DFT (r2SCAN) run on triclinic Ta4Co7Rh in P-1 finished: bulk modulus K = 257 GPa
SevenNet-0 (machine-learned potential) run on rhombohedral CdB2PbO6 in R-3 finished: bulk modulus K = 98 GPa